Calculated properties

HSE run on zinc-blende SiGe (F-43m), Nb on Si's site, an ordered alloy, charge 0, spin 1/2, about D2d symmetry, nucleus: Si with 4 Ge at 2.39 to 2.40 Å, 3.97 Å from the atom with the most spin, mean of 8 alike (remark: the isotropic part lacks core polarization) finished: Fermi-contact hyperfine coupling a for silicon-29 = -25.3 MHz, ²⁹Si anisotropic hyperfine parameter b (with A∥ = a + 2b) = -1.10 MHz